First-principles data

crystal; symmetry; case; method; workfunction [eV]
monoclinic Mo5Ag intermetallic; C2/m, No. 12; (100) facet, 7.7 Å thin film; BEEF-vdW; 4.12